First-principles data

crystal & space group & functional & ΔH$_f$ [eV/atom] \\
\hline
Cs$_2$LiSbIBr$_5$ & Cm, monoclinic & PET-OMat-S (machine-learned potential) & -1.35 \\